Task: estimate the hybrid DFT (HSE06) result for a sheet of InSb2S4F.
Answer: calculated max. energy gap near EF 2.539 eV and calculated highest occupied to lowest unoccupied eigenvalue gap 2.539 eV

Q: What does optB88-vdW give for a sheet of HfSnPtSe6 [R3] (3 layers)?
A: The calculated Eg (direct) is 1.117 eV.